DFT results

AlSc₃B₄ [#47] by r2SCAN -> ΔHf -0.76 eV atom⁻¹